First-principles data

r²SCAN predicts that the hafnium titanium phosphide Hf<sub>3</sub>TiP<sub>4</sub> (P3m1) has an electronic density of states near the Fermi level (within about 0.2 eV) of 0.289 states/eV per atom.
WC predicts that the niobium tungsten molybdenum carbide NbW<sub>3</sub>Mo<sub>2</sub>C<sub>3</sub> (P3m1) has an electronic density of states near the Fermi level (within about 0.2 eV) of 0.468 states/eV per atom.
HISS gives intermetallic Ba<sub>2</sub>CdCu (R3m) (on the lattice of Ba2AgCu) an electronic density of states near the Fermi level (within about 0.2 eV) of 0.780 states/eV per atom and an average v<sub>F</sub> of 4.128 10⁵ m/s.
HSE03 gives intermetallic NiCu<sub>4</sub> (I4/m) an electronic density of states near the Fermi level (within about 0.2 eV) of 0.309 states/eV per atom.
r²SCAN gives ScTe (P4/nmm) an electronic density of states near the Fermi level (within about 0.2 eV) of 0.610 states/eV per atom, an average v<sub>F</sub> of 3.879 10⁵ m/s, an unscreened plasma energy averaged over polarisation directions of 3.328 eV, a free-carrier plasma energy in the ab plane of 3.976 eV, a Drude ħω_p (c-axis component) of 1.273 eV and a direction-averaged ρλ of 19.62 10⁻¹⁶ Ω m².
GGA-PBEsol gives intermetallic Zr<sub>3</sub>Al (Pmmn) (on the lattice of Zr3Sn) (remark: doubtful: the average over energy may be far from the value at the Fermi level itself, and can even change the other way) an electronic density of states near the Fermi level (within about 0.2 eV) of 0.976 states/eV per atom.
r²SCAN predicts that the tantalum gallium phosphide TaGaP (P4/nmm) has an electronic density of states near the Fermi level (within about 0.2 eV) of 0.346 states/eV per atom.
TM gives the barium magnesium antimonide BaMgSb (I4/mmm) an electronic density of states near the Fermi level (within about 0.2 eV) of 0.245 states/eV per atom.
BEEF-vdW predicts that Mo (Pm-3n) has an electronic density of states near the Fermi level (within about 0.2 eV) of 0.593 states/eV per atom.
HSE06 predicts that Hf<sub>3</sub>TiCN<sub>3</sub> (P4mm) has an electronic density of states near the Fermi level (within about 0.2 eV) of 0.264 states/eV per atom.
r²SCAN gives D022 NbNi<sub>3</sub> (+1% uniaxial strain along [110]) an electronic density of states near the Fermi level (within about 0.2 eV) of 0.400 states/eV per atom, an average v<sub>F</sub> of 4.190 10⁵ m/s, an elastic strain energy of 0.996 meV atom⁻¹ and a uniaxial stress (tension positive) of 2.608 GPa.
rMS-RPBEl gives intermetallic Ta<sub>2</sub>FeCoPt<sub>4</sub> (Cmmm) an electronic density of states near the Fermi level (within about 0.2 eV) of 0.368 states/eV per atom, a spin polarisation of the electronic states near the Fermi level of -23.19 % and a largest atomic spin magnetic moment of 2.398 μ_B.